First-principles data

compound, space group, case, functional, remark, result
"GaAs(110) slab, initially bare, with F surface coverage of 5.9 atoms per square nanometre", -, "reaction 1/2 F2(g) → F(surface), lateral cell area of 1.35 nm²", rev-vdW-DF2//r²SCAN+rVV10, "r2SCAN+rVV10 missed its lab check on metals; a rebuilt layer, which a real surface needn't reach", "avg. reaction energy, zero to current coverage -3.41 eV; avg. reaction energy, initial coverage 4.4 nm⁻², final coverage as stated -3.65 eV"
adsorbate-free monoclinic HfO2(-111), -, "band of the antisymmetric C-H stretch of CH3 bonded to Si (3 modes per cell) at the reacting site after the step SiMe2(NMe2)2 → SiMe2(NMe2)* + NMe2*, lateral cell size 1.3 nm²", DFT (PBEsol), not checked against measurements; the product may have lower forms, "integrated IR absorption intensity per cell, polarised along the surface normal 2.0 km/mol"
alpha-phase Al2O3 with a clean exposed (1-102) plane, -, "ordered monolayer of the alcohol C4H10O (R-OH → RO* + H*, R = butyl, H* on a surface anion), 2.74 × 10¹⁴ molecules/cm², 2 per cell", rev-vdW-DF2, "this kind of calculation missed its lab check; protons moved, so the layer isn't quite the equation's product", "monolayer thickness d between the uppermost atoms of the uncoated substrate and of the molecules, neglecting H 3.0 angstrom"
rock-salt PbSe, Fm-3m, interstitial H, DD-RSH-CAM, "a charge may not be stable; spin-orbit coupling matters here, and is left out; this method missed its lab check", E(+1/-1) - E_VBM 0.53 eV; E_CBM - E(+1/-1) 0.01 eV
α-cristobalite SiO2(101) with 4.9 single silanols per nm², -, "reaction O-H* + Ti(C5Me5)(OMe)3 → O-Ti(C5Me5)(OMe)2* + MeOH (first ligand exchange), 1.63 nm² cell", RPBE//r²SCAN+rVV10, not checked against measurements, E_ads before reaction (negative = bound) 0.10 eV; E_rxn (non-interacting reactants to non-interacting products) 0.03 eV; reaction energy from separated reactants to separated products at the most favorable site found -0.05 eV; reaction energy from isolated reactants to adsorbed products (before desorption) 0.56 eV; desorption energy E_des of the gaseous product -0.52 eV
SiH3SiH2 on acac-precovered Mo(110) (2.3 acac/nm²), -, "1.75 nm² cell, acac: acetylacetonate", rev-vdW-DF2, an adsorbed state may be short-lived; the layer has a lower arrangement that the search missed, q_ads (Bader) -0.60 e; adsorption-induced work function change 0.04 eV; highest-frequency harmonic mode of the adsorbate 2144 1/cm
Al(C6H15NO3)(H2O)5³⁺ (aq), -, "octahedral, singlet, ligand bound by 1 alcohol O, protonated at alcohol O ×2 and amine N; ligand, in any protonation state: triethanolamine", B3LYP-D4/C-PCM with 12 explicit outer waters, -, mean Al–O bond length to the ligand's alcohol group 1.822 angstrom; mean Al–O(aqua) distance 1.924 angstrom; number of H-bonds donated to outer-shell waters 10; no. of H-bonds accepted from outer H₂O 4
CH2 adsorbed on Ru(10-15) precovered with 7.4 CH3 per nm², -, 1.35 nm² cell, rev-vdW-DF2, -, closest C(ads)–Ru(surf) contact 2.06 angstrom; closest H(ads)–Ru(surf) contact 1.90 angstrom; longest C–H bond in the adsorbed species 1.19 angstrom